DFT results

We ran AM05 on Y$_{2}$Hf$_{2}$ZrTi$_{3}$ in Fmm2 and found that its density of states within about 0.4 eV of the Fermi level is 1.238 states/eV per atom and its energy of mixing from YHfZr2 and YHfTi2 in the Pmm2 structure is -12.49 meV/atom.

We ran PBEsol on Zr$_{6}$C$_{5}$N in P-3m1 and found that its density of states within about 0.4 eV of the Fermi level is 0.181 states/eV per atom.